[PET-OMat-S (machine-learned potential)] PuAl2 [Fd-3m], La substituting for Pu, 1 in 16: substitutional energy = -0.05 eV
[hybrid DFT (HSE06)] TlAuS2 [P4/mbm], substitutional nickel on the gold site, 1 of 8 replaced (remark: doubtful: it includes the strain energy of another functional's geometry): substitutional energy = -0.35 eV
[DFT (PBEsol)] B2 RuV, substitutional aluminum on the vanadium site, 1 of 16 replaced: substitutional energy = -1.75 eV
[vdW-DF2] Sc4GeC2Bi [P-6m2], substitutional phosphorus on the carbon site, 1 of 8 replaced (remark: doubtful: it includes the strain energy of another functional's geometry): substitutional energy = -0.46 eV
[PET-OMat-S (machine-learned potential)] BiLa3O6 [R-3], substitutional lutetium on the lanthanum site, 1 of 12 replaced: substitutional energy = -0.10 eV
[DFT (PBEsol)] In5PAs3Sb [C2], substitutional silicon on the arsenic site (site 2 of 3), 1 of 9 replaced: substitutional energy = 1.40 eV
[optB88-vdW] LaIrPdSb2 [Cmme], Pb substituting for Sb (4-fold site), 1 in 12 (remark: doubtful: it includes the strain energy of another functional's geometry): substitutional energy = 0.99 eV
[PET-OMat-S (machine-learned potential)] B1 ZrC, substitutional niobium on the zirconium site, 1 of 16 replaced: substitutional energy = 0.54 eV
[r²SCAN+rVV10] Sb2AsS2 [C2/m], substitutional zinc on the antimony site (3-fold site), 1 of 12 replaced: substitutional energy = 0.69 eV
[r²SCAN+D3(BJ)] Y2GeMoO8 [I-4], substitutional gallium on the germanium site, 1 of 4 replaced: substitutional energy = 2.23 eV
[DFT-LDA] BaSe2S [P-42_1m], substitutional rubidium on the barium site, 1 of 8 replaced (remark: doubtful: it includes the strain energy of another functional's geometry): substitutional energy = 2.93 eV
[DFT (r2SCAN)] Sr2SbBr [R-3m], substitutional selenium on the antimony site, 1 of 7 replaced (remark: doubtful): substitutional energy = -1.39 eV
[r²SCAN+D3(BJ)-ATM+SOC] 4Hb-TaS2 [P6_3/mmc], substitutional nitrogen on the sulfur site (site 1 of 2), 1 of 24 replaced: substitutional energy = 0.66 eV
[DFT-LDA] CdHg2S2Se [C2], Sb substituting for Se, 1 in 4 (remark: doubtful: it includes the strain energy of another functional's geometry): substitutional energy = 1.23 eV
[PET-OMat-S (machine-learned potential)] Sn3Ti5 [P6_3/mcm], substitutional bismuth on the tin site, 1 of 12 replaced: substitutional energy = 0.63 eV
[DFT (PBEsol)] Pt9ZnSn2 [P4/mmm], Pb substituting for Sn, 1 in 8: substitutional energy = 1.30 eV